Simulation summary

DFT (r2SCAN) predicts that rhombohedral AgCu (space group R-3m) (in the PtCu lattice) has an in-plane ρ0 × λ (⊥ c) of 7.308 10⁻¹⁶ Ω m² and a ρλ product along [001] of 7.802 10⁻¹⁶ Ω m².
DFT-PBEsol predicts that tetragonal Sr2RhAuN (space group P4/mmm) has an in-plane ρ0 × λ (⊥ c) of 29.77 10⁻¹⁶ Ω m², a ρλ product along [001] of 7.589 10⁻¹⁶ Ω m², a Poisson's ratio (Voigt–Reuss–Hill average) of 0.282, a vL (polycrystal) of 4.102 km s⁻¹, an aggregate shear-wave velocity VS of 2.259 km s⁻¹ and a Debye characteristic temperature from elastic data of 270.6 K.
DFT-PBEsol predicts that tetragonal SrCa2Al (space group P4mm) has an in-plane ρ0 × λ (⊥ c) of 20.20 10⁻¹⁶ Ω m² and a ρλ product along [001] of 17.56 10⁻¹⁶ Ω m².
DFT-PBEsol predicts that tetragonal LaRh2Zn2B (space group P4/mmm) has an in-plane ρ0 × λ (⊥ c) of 28.71 10⁻¹⁶ Ω m², a ρλ product along [001] of 20.20 10⁻¹⁶ Ω m², a Poisson's ratio (Voigt–Reuss–Hill average) of 0.250, a vL (polycrystal) of 5.466 km s⁻¹, an aggregate shear-wave velocity VS of 3.156 km s⁻¹ and a Debye characteristic temperature from elastic data of 414.0 K.
DFT (r2SCAN) predicts that tetragonal Ca2Ag (space group I4/mmm) has an in-plane ρ0 × λ (⊥ c) of 13.36 10⁻¹⁶ Ω m² and a ρλ product along [001] of 13.67 10⁻¹⁶ Ω m².
DFT-PBEsol gives trigonal LaYGa2Si2 (space group P-3m1) an in-plane ρ0 × λ (⊥ c) of 30.03 10⁻¹⁶ Ω m², a ρλ product along [001] of 45.40 10⁻¹⁶ Ω m², a Poisson's ratio (Voigt–Reuss–Hill average) of 0.216, a vL (polycrystal) of 5.277 km s⁻¹, an aggregate shear-wave velocity VS of 3.176 km s⁻¹ and a Debye characteristic temperature from elastic data of 382.5 K.
DFT-PBEsol gives rhombohedral Zr2InN (space group R-3m) (in the Ti2InN lattice) an in-plane ρ0 × λ (⊥ c) of 17.43 10⁻¹⁶ Ω m² and a ρλ product along [001] of 17.93 10⁻¹⁶ Ω m².
DFT-PBEsol gives SrNi3Si2 (space group P6/mmm) an in-plane ρ0 × λ (⊥ c) of 11.89 10⁻¹⁶ Ω m², a ρλ product along [001] of 7.093 10⁻¹⁶ Ω m², a Poisson's ratio (Voigt–Reuss–Hill average) of 0.289, a vL (polycrystal) of 5.918 km s⁻¹, an aggregate shear-wave velocity VS of 3.224 km s⁻¹ and a Debye characteristic temperature from elastic data of 439.4 K.
DFT-PBEsol gives tetragonal CaRh2GeP (space group I4mm) an in-plane ρ0 × λ (⊥ c) of 16.48 10⁻¹⁶ Ω m², a ρλ product along [001] of 14.49 10⁻¹⁶ Ω m², a Poisson's ratio (Voigt–Reuss–Hill average) of 0.276, a vL (polycrystal) of 5.580 km s⁻¹, an aggregate shear-wave velocity VS of 3.106 km s⁻¹ and a Debye characteristic temperature from elastic data of 405.0 K.
DFT-PBEsol gives trigonal CTiV (space group P3m1) (1/1 SL) an in-plane ρ0 × λ (⊥ c) of 7.060 10⁻¹⁶ Ω m² and a ρλ product along [001] of 8.557 10⁻¹⁶ Ω m².
DFT-PBEsol gives bcc Ta (uniaxial ε_[001] = +2%, ε⊥ = 0) an in-plane ρ0 × λ (⊥ c) of 4.162 10⁻¹⁶ Ω m², a ρλ product along [001] of 4.369 10⁻¹⁶ Ω m², an energy difference ΔE with respect to the unstrained lattice of 6.136 meV/atom and a σ (uniaxial, tension positive) of 5.271 GPa.
DFT-PBEsol predicts that tetragonal ZrTiPd (space group P4/nmm) has an in-plane ρ0 × λ (⊥ c) of 11.10 10⁻¹⁶ Ω m², a ρλ product along [001] of 15.96 10⁻¹⁶ Ω m², a Poisson's ratio (Voigt–Reuss–Hill average) of 0.350, a vL (polycrystal) of 5.152 km s⁻¹, an aggregate shear-wave velocity VS of 2.472 km s⁻¹ and a Debye characteristic temperature from elastic data of 318.9 K.
DFT-PBEsol predicts that tetragonal Ti4IrAu (space group P4/mmm) has an in-plane ρ0 × λ (⊥ c) of 13.71 10⁻¹⁶ Ω m², a ρλ product along [001] of 25.97 10⁻¹⁶ Ω m², a Poisson's ratio (Voigt–Reuss–Hill average) of 0.310, a vL (polycrystal) of 5.106 km s⁻¹, an aggregate shear-wave velocity VS of 2.681 km s⁻¹ and a Debye characteristic temperature from elastic data of 355.9 K.
DFT-PBEsol gives tetragonal Mg2AuCu (space group P4/mmm) (in the Mg2AuAg lattice) an in-plane ρ0 × λ (⊥ c) of 9.339 10⁻¹⁶ Ω m² and a ρλ product along [001] of 9.351 10⁻¹⁶ Ω m².
DFT (r2SCAN) gives bcc K (biaxial ε∥ = -1%, (001) plane) an in-plane ρ0 × λ (⊥ c) of 22.84 10⁻¹⁶ Ω m², a ρλ product along [001] of 22.89 10⁻¹⁶ Ω m², an energy difference ΔE with respect to the unstrained lattice of 0.177 meV/atom and a ⟨σ∥⟩ (tension positive) of -0.029 GPa.
DFT (r2SCAN) predicts that tetragonal ZrIn2Ga (space group I4/mmm) has an in-plane ρ0 × λ (⊥ c) of 17.30 10⁻¹⁶ Ω m² and a ρλ product along [001] of 19.10 10⁻¹⁶ Ω m².
DFT (r2SCAN) predicts that hexagonal close-packed Ti has an in-plane ρ0 × λ (⊥ c) of 13.04 10⁻¹⁶ Ω m² and a ρλ product along [001] of 10.40 10⁻¹⁶ Ω m².
DFT (LDA) predicts that trigonal RuIr2 (space group P-3m1) has an in-plane ρ0 × λ (⊥ c) of 3.686 10⁻¹⁶ Ω m² and a ρλ product along [001] of 4.921 10⁻¹⁶ Ω m².
DFT (r2SCAN) predicts that HfZrN2 (space group P4/mmm) has an in-plane ρ0 × λ (⊥ c) of 6.587 10⁻¹⁶ Ω m², a ρλ product along [001] of 6.587 10⁻¹⁶ Ω m² and a relative energy vs. the P63/mmc polymorph of 64.57 meV/atom.
DFT (r2SCAN) predicts that RhCu (space group I41/amd) has an in-plane ρ0 × λ (⊥ c) of 9.366 10⁻¹⁶ Ω m² and a ρλ product along [001] of 12.07 10⁻¹⁶ Ω m².
DFT-PBEsol gives trigonal PdTeSe (space group P3m1) an in-plane ρ0 × λ (⊥ c) of 12.23 10⁻¹⁶ Ω m² and a ρλ product along [001] of 16.19 10⁻¹⁶ Ω m².
DFT-PBEsol predicts that hexagonal HfAgZn (space group P-6m2) has an in-plane ρ0 × λ (⊥ c) of 21.89 10⁻¹⁶ Ω m² and a ρλ product along [001] of 5.806 10⁻¹⁶ Ω m².
DFT (r2SCAN) predicts that ScZr2Al (space group I4/mmm) has an in-plane ρ0 × λ (⊥ c) of 8.002 10⁻¹⁶ Ω m² and a ρλ product along [001] of 19.74 10⁻¹⁶ Ω m².
vdW-DF-cx gives B2 RuAl (space group Pm-3m) (uniaxially strained by -1.5% along [111]) an in-plane ρ0 × λ (⊥ c) of 5.556 10⁻¹⁶ Ω m², a ρλ product along [001] of 5.478 10⁻¹⁶ Ω m², an energy difference ΔE with respect to the unstrained lattice of 3.343 meV/atom and a σ (uniaxial, tension positive) of -5.493 GPa.